DFT results

Compound, Symmetry, Case, Functional, Remark, Result
Pd2GeO6, -, "neutral O vacancy (next to 3 Pd) in a sheet, 27-atom cell, from the pure elements", MACE-MPA-0 (machine-learned potential), -, formation energy 2.0 eV
orthorhombic Cu2CdSiS2Te2, "Fmm2, no. 42", -, DFT (PBEsol), -, average volume per atom 23 Å3/atom
BaGa3Al, -, "thin film exposing the (100) face, about 11 Å thick, with In for the outermost Al", DFT (PBEsol), -, calculated band-gap energy 0.0 eV
orthorhombic MnFeGe(0 1 0), "Pmmn, no. 59", 3.8 Å film, PBEsol+DMFT, -, max. long-lived d moment (PM state) 3.803 μ_B; largest equal-time local magnetic moment of any d shell 3.904 μ_B
rhombohedral Fe6Co(11-20), "R-3, no. 148", 10.5 Å film, EAM (force field), -, surface energy σ 1.7 J/m2
Sc3RhGa2, P4/mmm, -, DFT (PBEsol), -, average volume per atom 17 Å3/atom
orthorhombic IrCo, "Pnma, no. 62", -, DFT (r2SCAN), -, magnetic moment per atom 1.0 Bohr magnetons per atom
orthorhombic Zn3S2Se(1 1 0), "Cmc21, no. 36", 11.3 Å film, DFT (r2SCAN), -, EA 3.4 eV
tetragonal YNb2Ru3, "P4/mmm, no. 123", -, WC, -, electronic DOS in a window of about ±0.4 eV centered on the Fermi energy 0.833 states/eV per atom
MnO, R-3m, "Ag substituting for Mn, under -3.6% of biaxial strain in the (0001) plane, 1 in 14", DFT (LDA), doubtful: it includes the strain energy of another functional's geometry, energy of substitution 1.7 eV
Na3WO3F3, R3, "neutral Na vacancy (site 2 of 3), 30-atom cell, from the pure elements", DFT (PBEsol), -, formation energy 5.4 eV
trigonal TaPt3Se6Te2, "P3m1, no. 156", "neutral Se vacancy defect (v(Se)) (site 1 of 6), 36-atom cell", rVV10, -, electronic DOS in a window of about ±0.4 eV centered on the Fermi energy 0.412 states/eV per atom